AlBP$_2$ [C2/m] was studied in rVV10, where its density equals 2.576 g/cm³, its mean distance to the nearest neighbour equals 2.032 Å, its lattice constant a equals 11.96 Å, its lattice constant b equals 3.483 Å, its lattice constant c equals 6.252 Å and its β of the conventional cell equals 99.22 °.